Calculated properties

clean (100) surface of TiN, reaction Ru(EtCp)2 → C14H17Ru* + H* (by C-H scission, on the surface's metal atoms; Ru(EtCp)2 = bis(ethylcyclopentadienyl)ruthenium) at a full inhibitor layer of benzaldehyde (bound by benzaldehyde → benzaldehyde*; 2.2 per nm²), 1.78 nm² cell, gas at 10 Pa by transition-state theory on r2SCAN+rVV10 (remark: not checked against measurements; from a constrained structure, not a true saddle; with estimated vibrations) => Arrhenius activation energy at 250 °C, relative to the adsorbed state 1.75 eV, log10 of the attempt frequency for reaction from the adsorbed state in s⁻¹ at 250 °C 13.5, base-10 logarithm of the unimolecular rate constant from the adsorbed state in s⁻¹ at 250 °C -3.3, log10 γ (γ = reaction probability per collision) at 250 °C -14.2
bare amorphous HfO2, tricarbonyl(trimethylenemethane)ruthenium adsorbed, 1.19 nm² cell, gas at 10 Pa by transition-state theory on HSE06-D3(BJ)//r2SCAN+rVV10 (remark: not checked against measurements; one patch of a glass that a learned potential made; the adsorbed molecule has a nearly broken bond) => base-10 logarithm of the equilibrium fractional coverage of the intact adsorbate at 250 °C, without reactions -3.2
amorphous SiO<sub>2</sub> film surface with an areal OH density of 4.1/nm², reaction [C2H3O2]* + RuCpEt(CO)2 → [C2H3O2]Ru(C5H5)Et(CO)* + CO (RuCpEt(CO)2 = dicarbonyl(cyclopentadienyl)(ethyl)ruthenium) at a full inhibitor layer of acetic acid (bound by AcOH + OH* → C2H3O2* + H2O; 3.4 per nm²), less one molecule per cell,, 1.45 nm² cell, gas at 10 Pa by transition-state theory on ωB97M-V//r2SCAN+rVV10 (remark: not checked against measurements; an unconfirmed saddle; one patch of a glass that a learned potential made; the slab has a lower form; with estimated vibrations) => base-10 logarithm of the unimolecular rate constant from the adsorbed state in s⁻¹ at 250 °C -12.2
pristine Mo(110), reaction MoO2Cl2 → MoO2Cl2* (between the inhibitors) at a full inhibitor layer of pyridine (bound by pyridine → C5H4N* + ½ H2; 4.6 per nm²), 1.54 nm² cell, gas at 10 Pa by transition-state theory on r2SCAN+rVV10 (remark: not checked against measurements; from a constrained structure, not a true saddle; the adsorbed precursor is ionized, so this holds only at about one per cell; the inhibitors move aside, over an unknown barrier; the top may be a constrained point on the way into the layer; the top may be too high; with estimated vibrations) => log10 of the attempt frequency for reaction from the adsorbed state in s⁻¹ at 400 °C 11.8